Calculated properties

Formula, Case, Theory, Remark, C_Q(⁷¹Ga) [MHz]
amorphous InGaZnO4 (cooled at 3 K/ps), "Ga atom (bonded to 4 O at 1.81 to 1.95 Å), defect-free, quenched sample 3", LAK on r2SCAN geometries, such values missed their lab check; a learned potential made the glass, 17.2